DFT results

orthorhombic Nb3V5Pd (space group Imm2, no. 44)
functional: MACE-MPA-0 (machine-learned potential)
shear modulus (VRH average): 38.59 GPa
Young's modulus E in the Hill approximation: 107.9 GPa
maximum phonon frequency at Γ (simulation cell): 225.3 1/cm
alloy formation enthalpy from the I4/mmm parent compounds Nb8Pd and V8Pd: 33.14 meV atom⁻¹
Poisson's ratio (Voigt–Reuss–Hill average): 0.398
longitudinal wave speed cL in a polycrystal: 5.419 km/s

rhombohedral ordered InP0.25Sb0.75 (space group R3m, no. 160)
functional: PET-OMAD-S (machine-learned potential)
shear modulus (VRH average): 20.60 GPa
Young's modulus E in the Hill approximation: 53.65 GPa
c11: 75.49 GPa
c12: 29.49 GPa
c13: 28.32 GPa
c33: 83.99 GPa

rhombohedral ScInO (space group R-3m, no. 166)
functional: MACE-MPA-0 (machine-learned potential)
remark: doubtful: the cell is unstable against strain in DFT
shear modulus (VRH average): 25.17 GPa
Young's modulus E in the Hill approximation: 67.53 GPa
c11: 123.1 GPa
c12: 69.13 GPa
c13: 43.70 GPa
c33: 93.41 GPa

orthorhombic Na3Ba2CaSb2Bi (space group Amm2, no. 38)
functional: PET-OMAD-S+D3(BJ) (machine-learned potential)
shear modulus (VRH average): 22.10 GPa
Young's modulus E in the Hill approximation: 53.95 GPa
maximum phonon frequency at Γ (simulation cell): 206.2 1/cm
alloy formation enthalpy from the P-62m parent compounds Na3Ba3Sb2Bi and Na3Ca3Sb2Bi: 2.155 meV atom⁻¹
Poisson's ratio (Voigt–Reuss–Hill average): 0.221
longitudinal wave speed cL in a polycrystal: 3.490 km/s

AlBiV2O8 (space group P-1)
functional: PET-MAD-S 1.6+D3(BJ) (machine-learned potential)
shear modulus (VRH average): 45.11 GPa
Young's modulus E in the Hill approximation: 116.4 GPa
maximum phonon frequency at Γ (simulation cell): 923.4 1/cm
Poisson's ratio (Voigt–Reuss–Hill average): 0.290
longitudinal wave speed cL in a polycrystal: 5.139 km/s
vt (polycrystal): 2.796 km/s

orthorhombic Cu2Ga6AsP3Te4 (space group Fmm2, no. 42)
functional: PET-MAD-S 1.6+D3(BJ) (machine-learned potential)
shear modulus (VRH average): 35.52 GPa
Young's modulus E in the Hill approximation: 89.92 GPa
maximum phonon frequency at Γ (simulation cell): 347.4 1/cm
alloy formation enthalpy from the P-4m2 parent compounds CuGa3As2Te2 and CuGa3P2Te2: 1.530 meV atom⁻¹
Poisson's ratio (Voigt–Reuss–Hill average): 0.266
longitudinal wave speed cL in a polycrystal: 4.543 km/s

trigonal LaPtSbO6 (space group P312, no. 149)
functional: MACE-MPA-0+D3(BJ) (machine-learned potential)
shear modulus (VRH average): 46.22 GPa
Young's modulus E in the Hill approximation: 124.3 GPa
c11: 216.4 GPa
c12: 119.4 GPa
c13: 100.0 GPa
c33: 157.2 GPa

monoclinic IrGeSe (space group P21, no. 4)
functional: PET-OMAD-S (machine-learned potential)
shear modulus (VRH average): 84.25 GPa
Young's modulus E in the Hill approximation: 211.6 GPa
Poisson's ratio (Voigt–Reuss–Hill average): 0.256
longitudinal wave speed cL in a polycrystal: 4.887 km/s
vt (polycrystal): 2.800 km/s
elastic Debye temperature θD: 355.3 K

monoclinic Al3BP4 (space group Cm, no. 8)
functional: PET-MAD-S 1.6 (machine-learned potential)
shear modulus (VRH average): 61.86 GPa
Young's modulus E in the Hill approximation: 152.1 GPa
Poisson's ratio (Voigt–Reuss–Hill average): 0.229
empirical Vickers hardness estimate: 9.341 GPa
longitudinal wave speed cL in a polycrystal: 8.463 km/s
vt (polycrystal): 5.016 km/s

hexagonal RuAl6Si2 (space group P-62m, no. 189)
functional: PET-OMAD-S (machine-learned potential)
shear modulus (VRH average): 36.86 GPa
Young's modulus E in the Hill approximation: 98.62 GPa
c11: 178.6 GPa
c12: 78.54 GPa
c13: 68.86 GPa
c33: 133.3 GPa

orthorhombic Ag2CdGeSe2Te2 (space group Fmm2, no. 42)
functional: MACE-MPA-0+D3(BJ) (machine-learned potential)
shear modulus (VRH average): 5.23 GPa
Young's modulus E in the Hill approximation: 15.09 GPa
Poisson's ratio (Voigt–Reuss–Hill average): 0.443
longitudinal wave speed cL in a polycrystal: 2.951 km/s
vt (polycrystal): 0.944 km/s
elastic Debye temperature θD: 104.4 K

hexagonal CaLa2Ag3Au3 (space group P-62m, no. 189)
functional: PET-OMat-S (machine-learned potential)
shear modulus (VRH average): 11.66 GPa
Young's modulus E in the Hill approximation: 32.73 GPa
maximum phonon frequency at Γ (simulation cell): 155.3 1/cm
alloy formation enthalpy from the P6/mmm parent compounds CaLa2Ag6 and CaLa2Au6: -22.08 meV atom⁻¹
Poisson's ratio (Voigt–Reuss–Hill average): 0.403
longitudinal wave speed cL in a polycrystal: 2.787 km/s